| Crystal | Space group | Case | Theory | Result |
|---|---|---|---|---|
| FrZnI3 | Cmc21 | (010) surface, 14.7 Å film | HSE | ⟨d_NN⟩ 2.895 angstrom; separation of the film's two opposite outermost atomic planes 12.36 angstrom; closest atom–atom distance 2.568 angstrom |
| RhAsTe | - | (001) thin film, thickness ~12 Å, Sb replacing the outermost As atoms | GGA-PBEsol | ⟨d_NN⟩ 2.494 angstrom; vertical distance between the top and bottom atoms 11.09 angstrom; distance from a substituent to the closest unsubstituted atom of the slab 2.538 angstrom |